Ti substituting for Al at the Σ5 (310)[001] symmetric tilt grain boundary in θ-CuAl2, substituting for Al 1.5 Å from the boundary plane, one solute atom per 0.91 nm² by r2SCAN meta-GGA (remark: not checked against measurements) -> ΔE_seg from a substitutional site in bulk CuAl2 (negative = attractive) -0.21 eV